Simulation summary

Q: What does r2SCAN+rVV10 give for La2YScTe4 (space group P2/m, #10)?
A: The Bader volume averaged over La sites is 24.9 Å3, the Bader volume averaged over Y sites is 16.9 Å3, the Bader volume averaged over Sc sites is 13.1 Å3 and the Bader volume averaged over Te sites is 40.6 Å3.